{"compound": "In on Zr's site in amorphous ZrB2", "system": "mean over sites", "method": "PBEsol on r²SCAN geometries", "remark": "not checked against measurements; a learned potential made the glass; some hops end in hardly any well; only 2 sites gave a value; sites were chosen for an easy hop of the host's atom", "jump barrier into an adjacent zirconium vacancy [eV]": 0.46, "ΔEa vs Zr self-diffusion, vacancy hop (barrier difference − binding) [eV]": -1.29}
{"compound": "Ge on Zr's site in amorphous ZrB2", "system": "mean over sites", "method": "PBEsol on r²SCAN geometries", "remark": "not checked against measurements; a learned potential made the glass; some hops end in hardly any well; sites were chosen for an easy hop of the host's atom", "jump barrier into an adjacent zirconium vacancy [eV]": 0.49}